Simulation summary

1. Ag2V2O7 [C2/m]: hybrid DFT (HSE06) calculated electronic band gap 1.88 eV